Computed values

- matlockite-type calcium bromide fluoride: r²SCAN volume 20.7 Å³/atom